Y₄Ni₃Ga in Pmm2 by r2SCAN => 4p orbital population per Ga atom (occupied states) 2.5, DOS-weighted average of E − E_F over occupied Ga 4p states -2.04 eV
Hf₃CAs in Cmcm by r2SCAN => 5d orbital population per Hf atom (occupied states) 3.0, DOS-weighted average of E − E_F over occupied Hf 5d states -2.72 eV, 2p orbital population per C atom (occupied states) 3.3, DOS-weighted average of E − E_F over occupied C 2p states -3.57 eV, 4s orbital population per As atom (occupied states) 1.4, DOS-weighted average of E − E_F over occupied As 4s states -12.14 eV
VAuGa in P2₁/m by r2SCAN => 3d orbital population per V atom (occupied states) 4.0, DOS-weighted average of E − E_F over occupied V 3d states -1.61 eV, 5d orbital population per Au atom (occupied states) 9.5, DOS-weighted average of E − E_F over occupied Au 5d states -5.45 eV, 4s orbital population per Ga atom (occupied states) 1.3, DOS-weighted average of E − E_F over occupied Ga 4s states -7.03 eV
Pb₈Zn(BO₃)₆ in R-3 by r2SCAN => 6s orbital population per Pb atom (occupied states) 1.8, barycentre of the filled part of the Pb 6s band referenced to the valence band edge E_v -5.47 eV, 6p orbital population per Pb atom (occupied states) 1.0, barycentre of the filled part of the Pb 6p band referenced to the valence band edge E_v -3.02 eV, 3d orbital population per Zn atom (occupied states) 10, barycentre of the filled part of the Zn 3d band referenced to the valence band edge E_v -4.05 eV